Formula; System; Functional; Remark; Transition level above valence band of amorphous Al2O3 (+2/0) [eV]
near-interfacial V_O in an amorphous Al₂O₃/SiO₂ bilayer, both layers amorphous; d_int = 2.6 Å (in a-Al₂O₃, from interface #1); HSE06; "one site in one model; includes a wider rearrangement of the stack; a lower structure may be missing; this method missed its lab check"; 4.09